First-principles data

hexagonal La2O3 (P-3m1) | rSCAN (remark: doubtful) | harmonic average of the effective mass of holes over crystal directions 2.021 m_0
matlockite (PbFCl) (P4/nmm), at 6 GPa | r2SCAN+rVV10 | harmonic average of the effective mass of holes over crystal directions 0.819 m_0
ZnGeP2 (I-42d), on the lattice of CdGeP2 | r2SCAN+rVV10 | harmonic average of the effective mass of holes over crystal directions 0.159 m_0; vs experiment: unstrained ZnGeP2 (I-42d): hole mass 0.5 m_e (260 to 430 K, transport)
Al₂ScBN₄ (No. 8), cell parameters taken from GaAl₂BN₄ | PBE+D3(BJ) (remark: doubtful) | harmonic average of the effective mass of holes over crystal directions 0.940 m_0
SnSi₅Ge₆ (No. 8), uniaxial strain ∥ [010]: +0.5% | GFN1-xTB (tight binding) (remark: doubtful: the gap is so narrow that the bands may be inverted) | harmonic average of the effective mass of holes over crystal directions 0.182 m_0
wurtzite ZnO | LDA | harmonic average of the effective mass of holes over crystal directions 0.413 m_0 | Voigt–Reuss–Hill shear modulus 40.30 GPa | Hill Young's modulus E_H 111.4 GPa | c11 214.3 GPa | c12 136.3 GPa; vs experiment: hole mass 0.59 m_e (wurtzite, single value), shear modulus 45 GPa (hexagonal, polycrystal, 293 K), Young's modulus 120 GPa (303 K), C11 209.6 GPa (wurtzite), C12 121.1 GPa (single crystal)
Nb₂TaCs₃O₉ (No. 99) | PBEsol | harmonic average of the effective mass of holes over crystal directions 1.596 m_0
ZrHfGe₂O₈ (No. 8), cell parameters taken from HfZrTi₂O₈ | RPBE (remark: doubtful) | harmonic average of the effective mass of holes over crystal directions 4.467 m_0
orthorhombic MgSiN₂ (No. 33), uniaxial strain ∥ [100]: -1% | PBE | harmonic average of the effective mass of holes over crystal directions 1.443 m_0 | energy relative to the unstrained structure 0.846 meV/atom | tension-positive uniaxial stress -2.403 GPa
InYLi₂O₄ (No. 119) | PBE | harmonic average of the effective mass of holes over crystal directions 0.857 m_0
Ag₂KPS₄ (No. 121), at a pressure of 6 GPa | PBEsol | harmonic average of the effective mass of holes over crystal directions 0.371 m_0
rock-salt SrS (Fm-3m) | PBE+D3 | harmonic average of the effective mass of holes over crystal directions 0.514 m_0